DFT results

interfacial Zr in the Mo(110)/Ti-TiN(111) coincidence interface (Ti-terminated TiN), solute coverage 1 atom per 0.98 nm², 14:13 coincidence cell, 0.8° rotation, TiN strained 0.2% and -2.7% by r2SCAN (remark: not checked against measurements; an idealized interface, with no sites tried inside the TiN) => free-surface segregation energy from a substitutional site in bulk Mo (negative if bound) (solute on the Mo fracture surface) -1.07 eV
interfacial Ni at coincident Mo(110)/w-AlN(000-1) (N-terminated), solute coverage 1 atom per 0.84 nm², 6:5 coincidence cell, 19.5° rotation, AlN strained 1.4% and -0.6% by r2SCAN (remark: not checked against measurements; an idealized interface, with no sites tried inside the AlN; includes a transfer of charge that parted faces wouldn't have) => free-surface segregation energy from a substitutional site in bulk Mo (negative if bound) (solute on the AlN fracture surface) -2.05 eV